Simulation summary

| Formula | Space group | Theory | Result |
|---|---|---|---|
| Sm3Cu3Sb4 | I-43d, no. 220 | DFT (r2SCAN) | n(Sm 5d) per atom summed over filled states 2.3; VBM-referenced center of mass of the occupied Sm 5d partial DOS -2.68 eV; n(Cu 3d) per atom summed over filled states 9.7; VBM-referenced center of mass of the occupied Cu 3d partial DOS -3.44 eV; n(Sb 5s) per atom summed over filled states 1.6; VBM-referenced center of mass of the occupied Sb 5s partial DOS -9.47 eV |
| MnFeIr4Ga2 | P4/mmm, no. 123 | DFT (r2SCAN) | n(Ga 4s) per atom summed over filled states 1.2; EF-referenced center of mass of the occupied Ga 4s partial DOS -8.11 eV; n(Ga 4p) per atom summed over filled states 2.5; EF-referenced center of mass of the occupied Ga 4p partial DOS -4.78 eV |
| K2HgCl2F2 | Pbam | DFT (r2SCAN) | n(F 2p) per atom summed over filled states 5.8; VBM-referenced center of mass of the occupied F 2p partial DOS -1.75 eV |
| C8H18N2NiO6 | P21, no. 4 | r2SCAN+rVV10 | n(N 2p) per atom summed over filled states 3.8; VBM-referenced center of mass of the occupied N 2p partial DOS -5.44 eV; n(H 1s) per atom summed over filled states 0.6; VBM-referenced center of mass of the occupied H 1s partial DOS -6.09 eV; n(Ni 3d) per atom summed over filled states 8.3; VBM-referenced center of mass of the occupied Ni 3d partial DOS -1.22 eV |
| La4AlTe3 | P2/c, no. 13 | r2SCAN+rVV10 | n(Te 5s) per atom summed over filled states 1.6; EF-referenced center of mass of the occupied Te 5s partial DOS -11.93 eV; n(Te 5p) per atom summed over filled states 4.4; EF-referenced center of mass of the occupied Te 5p partial DOS -3.65 eV |
| Ba2Cr3As2O2 | I4/mmm, no. 139 | DFT (r2SCAN) | n(Ba 5p) per atom summed over filled states 5.9; EF-referenced center of mass of the occupied Ba 5p partial DOS -12.92 eV; n(Cr 3d) per atom summed over filled states 4.8; EF-referenced center of mass of the occupied Cr 3d partial DOS -1.89 eV; n(As 4s) per atom summed over filled states 1.7; EF-referenced center of mass of the occupied As 4s partial DOS -10.78 eV |
| Ra2CdGe2O7 | P-421m | DFT (r2SCAN) | n(O 2p) per atom summed over filled states 5.2; VBM-referenced center of mass of the occupied O 2p partial DOS -1.61 eV |
| Co3B | Pnma, no. 62 | DFT (r2SCAN) | n(Co 3d) per atom summed over filled states 7.8; EF-referenced center of mass of the occupied Co 3d partial DOS -2.72 eV; n(B 2p) per atom summed over filled states 2.8; EF-referenced center of mass of the occupied B 2p partial DOS -4.92 eV |